Formula  Symmetry  Case  Theory  Remark  Result
TiGeSe  P4/nmm  +1% uniaxial strain along [100], other dimensions held  PBEsol  -  energy relative to the unstrained cell 0.869 meV/atom; uniaxial stress, positive in tension 2.218 GPa
WAl5  R32  +1% biaxial strain in the (10-10) plane  EAM (force field)  -  energy relative to the unstrained cell 1.335 meV/atom; mean in-plane stress, positive in tension 1.249 GPa
HfOSe  P4/nmm  (110)-plane biaxial strain: -1.5%  PBEsol  -  energy relative to the unstrained cell 6.971 meV/atom; mean in-plane stress, positive in tension -5.235 GPa
YAlO$_{2}$S  P4mm  (001)-plane biaxial strain: -2.4%  SevenNet-l3i5 (machine-learned potential)  -  energy relative to the unstrained cell 16.05 meV/atom; mean in-plane stress, positive in tension -7.516 GPa
alpha-sodium monouranate  -  [100], [010] shear strain component = +1.5%  r2SCAN  -  energy relative to the unstrained cell 0.291 meV/atom; shear stress 0.449 GPa
In$_{4}$AlP$_{2}$Sb$_{3}$  C2  [001], [010] shear strain component = +1.8%  PBEsol  -  energy relative to the unstrained cell 1.021 meV/atom; shear stress 0.627 GPa
Ruddlesden-Popper Ba$_{4}$Zr$_{3}$S$_{10}$  I4/mmm  -1.5% [110] uniaxial strain  CHGNet 0.3.0 (machine-learned potential)  -  energy relative to the unstrained cell 0.885 meV/atom; uniaxial stress, positive in tension -0.653 GPa
MnPdN$_{2}$  I$\bar{4}$2d  -3.6% [100] uniaxial strain, lateral dimensions fixed  PET-MAD-S 1.6 (machine-learned potential)  -  energy relative to the unstrained cell 7.810 meV/atom; uniaxial stress, positive in tension -7.432 GPa
Ge$_{2}$Si$_{3}$  Imma  (010)-plane biaxial strain: -1%  Tersoff (force field)  -  energy relative to the unstrained cell 2.582 meV/atom; mean in-plane stress, positive in tension -1.997 GPa
Nb$_{3}$WSi$_{2}$C$_{6}$  P3m1  [11$\bar{2}$0], [0001] shear strain component = +1.5%  MACE-MPA-0 (machine-learned potential)  -  energy relative to the unstrained cell 0.171 meV/atom; shear stress 0.300 GPa
Cr$_{3}$Ge  Fm$\bar{3}$m  (111)-plane biaxial strain: +1%  PET-OMat-S (machine-learned potential)  -  energy relative to the unstrained cell 2.170 meV/atom; mean in-plane stress, positive in tension 2.749 GPa
ScNi$_{2}$  Fd$\bar{3}$m  +2% [001] uniaxial strain, lateral dimensions fixed  PET-OMAD-S (machine-learned potential)  -  energy relative to the unstrained cell 3.389 meV/atom; uniaxial stress, positive in tension 4.043 GPa
In$_{2}$Ga$_{3}$N$_{5}$  R3m  -0.5% [11$\bar{2}$0] uniaxial strain  r2SCAN  -  energy relative to the unstrained cell 0.194 meV/atom; uniaxial stress, positive in tension -1.092 GPa
ZrRhAl$_{5}$  P4/mmm  (100)-plane biaxial strain: -0.8%  SevenNet-l3i5 (machine-learned potential)  -  energy relative to the unstrained cell 1.326 meV/atom; mean in-plane stress, positive in tension -1.550 GPa
Co$_{4}$Pt$_{5}$Cu  P4/mmm  ε$_{biax}$ = +3% in the (001) plane, all other strains zero  LDA  -  energy relative to the unstrained cell 39.77 meV/atom; mean in-plane stress, positive in tension 15.31 GPa
CuCd$_{2}$GaS$_{4}$  I$\bar{4}$2m  -1% [001] uniaxial strain  MACE-MPA-0 (machine-learned potential)  -  energy relative to the unstrained cell 0.301 meV/atom; uniaxial stress, positive in tension -0.419 GPa
SnGeSe$_{2}$  R$\bar{3}$m  +3% [11$\bar{2}$0] uniaxial strain, lateral dimensions fixed  mBEEF  -  energy relative to the unstrained cell 5.935 meV/atom; uniaxial stress, positive in tension 2.796 GPa
ScRh$_{4}$In$_{3}$  R$\bar{3}$m  [1$\bar{1}$00], [0001] shear strain component = +4.5%  PET-OMat-S (machine-learned potential)  -  energy relative to the unstrained cell 5.401 meV/atom; shear stress 2.384 GPa
V$_{2}$Pt$_{3}$  Immm  (100)-plane biaxial strain: +1.5%  MEAM (force field)  -  energy relative to the unstrained cell 9.178 meV/atom; mean in-plane stress, positive in tension 6.195 GPa
β-PbO2  P42/mnm  +1% biaxial strain in the (110) plane, other dimensions held  MACE-MPA-0 (machine-learned potential)  -  energy relative to the unstrained cell 2.699 meV/atom; mean in-plane stress, positive in tension 2.828 GPa
Zn2Ga3AlO8  R-3m  +1.8% shear strain between [1-100] and [0001]  MACE-MPA-0+D3(BJ) (machine-learned potential)  -  energy relative to the unstrained cell 0.731 meV/atom; shear stress 1.258 GPa
GeAs$_{4}$STe$_{6}$  P$\bar{3}$m1  (0001)-plane biaxial strain: +1%  r2SCAN+rVV10  -  energy relative to the unstrained cell 1.688 meV/atom; mean in-plane stress, positive in tension 1.008 GPa
TiNi$_{2}$Si$_{6}$  P$\bar{3}$m1  ε$_{biax}$ = -3% in the (0001) plane, all other strains zero  r2SCAN  doubtful  energy relative to the unstrained cell 32.10 meV/atom
C49 zirconium disilicide  -  +1.5% [100] uniaxial strain  MACE-MPA-0 (machine-learned potential)  -  energy relative to the unstrained cell 2.740 meV/atom; uniaxial stress, positive in tension 3.490 GPa
NiAg$_{8}$  I4/mmm  [001], [100] shear strain component = +6.75%  PET-OMat-S (machine-learned potential)  -  energy relative to the unstrained cell 9.687 meV/atom; shear stress 2.769 GPa
Ta$_{6}$FeP$_{2}$  P$\bar{6}$2m  [1$\bar{1}$00], [11$\bar{2}$0] shear strain component = +3.38%  PET-OMat-S (machine-learned potential)  -  energy relative to the unstrained cell 5.390 meV/atom; shear stress 3.294 GPa
LaAgSeSO$_{8}$  P3m1  (0001)-plane biaxial strain: -2.4%  r2SCAN  -  energy relative to the unstrained cell 6.617 meV/atom; mean in-plane stress, positive in tension -2.713 GPa
Hf$_{2}$Ni$_{3}$CuGa$_{2}$  P3m1  +0.75% [0001] uniaxial strain  PET-OMat-S (machine-learned potential)  -  energy relative to the unstrained cell 0.444 meV/atom; uniaxial stress, positive in tension 1.291 GPa
mercury chromite (HgCr$_{2}$O$_{4}$)  I4$_{1}$/amd  (100)-plane biaxial strain: -3%  PET-OMat-S (machine-learned potential)  doubtful  energy relative to the unstrained cell 15.70 meV/atom; mean in-plane stress, positive in tension -6.976 GPa
Cs$_{3}$K$_{2}$AgSb$_{2}$  R$\bar{3}$m  (10$\bar{1}$0)-plane biaxial strain: -3.6%  MACE-MPA-0 (machine-learned potential)  -  energy relative to the unstrained cell 13.21 meV/atom; mean in-plane stress, positive in tension -1.435 GPa
BaAg2SnSe3Te  P1  -3% biaxial strain in the (001) plane, other dimensions held  LDA  -  energy relative to the unstrained cell 12.49 meV/atom; mean in-plane stress, positive in tension -2.489 GPa
VPdAu  Pmmm  +2% [001] uniaxial strain  PET-OMat-S (machine-learned potential)  -  energy relative to the unstrained cell 3.063 meV/atom; uniaxial stress, positive in tension 3.098 GPa